DFT results

Q: What does DFT (PBEsol) give for CuPdTe (P4/nmm)?
A: The volume is 17.1 Å³/atom.

Task: estimate the DFT (r2SCAN) result for tetragonal Mn$_3$PbPd$_6$ (P4/mmm, No. 123).
Answer: density 10.75 g/cm³, energy above competing phases 4 meV/atom, cohesive energy 4.16 eV/atom and states at Fermi level 0.21 per eV per atom